a free-standing (001) film of 6 cation layers cut from antipolar orthorhombic (Pbca) ZrO2 (indexed on a 10.1 × 5.3 × 5.1 Å cell, bare, doped with 2 N for O and 1 O vacancy per 53 Å² cell, dopants in the second cation layer) was studied in r2SCAN+rVV10 (remark: not checked against measurements; includes a lasting rearrangement of the host; includes a move of the O vacancy to the surface), where its solution energy (taking up NH3 and giving off H2O) equals 2.755 eV per N and its change on doping in the vacuum-level step (face near the dopants minus far face) equals 0.71 eV.